Computed values

Mn diffusion along the [1-100] symmetric tilt boundary with a (11-22) boundary plane in hcp Ru | r2SCAN (remark: this method missed its lab check) | migration barrier of the pair of substitutional Mn and a vacancy on Ru sites (along [1-100]): 1.96 eV | migration barrier of the pair of substitutional Mn and a vacancy on Ru sites (along [11-2-3]): 1.27 eV | migration barrier of the Mn interstitial or interstitialcy (along [1-100]): 2.50 eV | migration barrier of the Mn interstitial or interstitialcy (along [11-2-3]): 2.29 eV